1. NaLiSe [P4/nmm]: LDA (VWN) electron band mass 0.24 m_0
2. MnZnS2 [Cm]: PBE (remark: doubtful) electron band mass 1.32 m_0
3. Ga6AlAs6Sb [Cm], -0.8% (001) biaxial strain: PBEsol electron band mass 0.03 m_0
4. SnGeHf2O6, sheet, +1% biaxial strain in its plane: PBEsol electron band mass 1.12 m_0